Calculations on the (110) face of IrNiSi (F-43m) (15.4 Å thick layer) with DFT-HSE06 yield a work function φ of 5.1 eV.